Simulation summary

DFT (r2SCAN) predicts that chalcopyrite ZnSiAs2 has an α_V/3 at 300 K of 6.5 ppm/°C, a mean CLTE, 300 K to 1000 K of 7.3 ppm/°C, a full-QHA average linear expansion coefficient α at 300 K of 6.7 ppm/°C, an average Gruneisen parameter at 300 K of 0.86, a thermal pressure coefficient γ_V at 300 K of 1.5 MPa/K and a ZPE-induced relative change in equilibrium volume of 0.44 % of volume.
DFT (r2SCAN) predicts that hexagonal zirconium tin boride (Zr5Sn3B) in #193 has an α_V/3 at 300 K of 8.0 ppm/°C, a mean CLTE, 300 K to 1000 K of 8.3 ppm/°C, a full-QHA average linear expansion coefficient α at 300 K of 8.3 ppm/°C, an average Gruneisen parameter at 300 K of 1.45, a thermal pressure coefficient γ_V at 300 K of 2.7 MPa/K and a ZPE-induced relative change in equilibrium volume of 0.30 % of volume.
r2SCAN+rVV10 gives tetragonal Zn2TeSe in #122 an α_V/3 at 300 K of 7.6 ppm/°C, a mean CLTE, 300 K to 1000 K of 8.1 ppm/°C, a full-QHA average linear expansion coefficient α at 300 K of 8.0 ppm/°C, an average Gruneisen parameter at 300 K of 0.86, a thermal pressure coefficient γ_V at 300 K of 1.3 MPa/K and a ZPE-induced relative change in equilibrium volume of 0.38 % of volume.
DFT (r2SCAN) predicts that Y5Ge3 in P63/mcm has an α_V/3 at 300 K of 10.2 ppm/°C, a mean CLTE, 300 K to 1000 K of 10.6 ppm/°C, a full-QHA average linear expansion coefficient α at 300 K of 10.7 ppm/°C, an electronic contribution to the thermal expansion coefficient of 0.1 ppm/°C, an average Gruneisen parameter at 300 K of 1.38 and a thermal pressure coefficient γ_V at 300 K of 2.2 MPa/K.